Computed values

GaAl3N4 (space group Pm), +1.5% biaxial strain in the (001) plane by DFT-PBEsol → a-axis length 5.119 angstrom, cell length b 3.177 angstrom, cell parameter along the c axis 5.367 angstrom, D_calc 3.933 g/cm³, mean nearest-neighbor separation 1.905 angstrom, minimum first-shell coordination distance d_min of Ga 1.947 angstrom
hexagonal TiTaN2 (space group P-6, no. 174), +1.5% biaxial strain in the (0001) plane by DFT-PBEsol → a-axis length 5.189 angstrom, cell parameter along the c axis 5.637 angstrom, D_calc 9.735 g/cm³, mean nearest-neighbor separation 2.068 angstrom, minimum first-shell coordination distance d_min of Ti 2.125 angstrom, maximum first-shell bond length around titanium 2.134 angstrom
rhombohedral ordered MnZr0.5Ti0.5O3 (space group R3, no. 146) by DFT-PBEsol (remark: not the ground state) → a-axis length 5.267 angstrom, cell parameter along the c axis 14.06 angstrom, D_calc 5.087 g/cm³, mean nearest-neighbor separation 1.999 angstrom, minimum first-shell coordination distance d_min of Ti 1.923 angstrom, maximum first-shell bond length around titanium 2.052 angstrom
rhombohedral ordered In0.4Ga0.6P (space group R3m, no. 160) by DFT-PBEsol → a-axis length 3.965 angstrom, cell parameter along the c axis 48.83 angstrom, D_calc 4.448 g/cm³, mean nearest-neighbor separation 2.399 angstrom
hexagonal MoTaS2Se2 (space group P-6m2, no. 187), -2.4% biaxial strain in the (0001) plane by PBE+D3(BJ) → a-axis length 3.211 angstrom, cell parameter along the c axis 12.41 angstrom, D_calc 7.480 g/cm³, mean nearest-neighbor separation 2.481 angstrom, minimum first-shell coordination distance d_min of Mo 2.514 angstrom, maximum first-shell bond length around molybdenum 2.514 angstrom
Lu2CoC4 (space group Ibam) by DFT-PBE → a-axis length 7.403 angstrom, cell length b 9.295 angstrom, cell parameter along the c axis 4.944 angstrom
trigonal ordered Hf0.6Zr0.4Se2 (space group P-3m1, no. 164), -0.5% biaxial strain in the (0001) plane by PBE+D3(BJ) → a-axis length 3.709 angstrom, cell parameter along the c axis 30.38 angstrom, D_calc 6.916 g/cm³, mean nearest-neighbor separation 2.672 angstrom, minimum first-shell coordination distance d_min of Se 2.667 angstrom, maximum first-shell bond length around selenium 2.679 angstrom
orthorhombic Al3Cu2Co (space group Fmm2, no. 42), at 2.5 GPa by DFT-PBEsol → a-axis length 4.644 angstrom, cell length b 8.863 angstrom, cell parameter along the c axis 7.594 angstrom, D_calc 5.674 g/cm³, mean nearest-neighbor separation 2.418 angstrom, minimum first-shell coordination distance d_min of Co 2.516 angstrom
spinel MnSc2Se4 by DFT-PBE → a-axis length 11.14 angstrom, D_calc 4.430 g/cm³, mean nearest-neighbor separation 2.581 angstrom [measured: a = 11.11 Å (spinel)]
rutile TiO2, +0.75% biaxial strain in the (001) plane by DFT-PBEsol → a-axis length 4.626 angstrom, cell parameter along the c axis 2.925 angstrom, D_calc 4.238 g/cm³, mean nearest-neighbor separation 1.942 angstrom, minimum first-shell coordination distance d_min of Ti 1.942 angstrom, maximum first-shell bond length around titanium 1.994 angstrom [measured: unstrained TiO2 (rutile, P42/mnm): a = 4.584, c = 2.953 Å, density = 4.3 g/cm³ (specific gravity)]
monoclinic Ga2NAs (space group Cm, no. 8) by DFT-r2SCAN → a-axis length 13.39 angstrom, cell length b 3.590 angstrom, cell parameter along the c axis 8.581 angstrom, D_calc 5.730 g/cm³, mean nearest-neighbor separation 2.121 angstrom, conventional unit-cell parameter β 105.7 °
monoclinic NiCo2Fe (space group C2/m, no. 12), +3% uniaxial strain along [010] by DFT-PBE → a-axis length 8.275 angstrom, cell length b 2.570 angstrom, cell parameter along the c axis 4.321 angstrom, D_calc 8.547 g/cm³, mean nearest-neighbor separation 2.491 angstrom, minimum first-shell coordination distance d_min of Ni 2.487 angstrom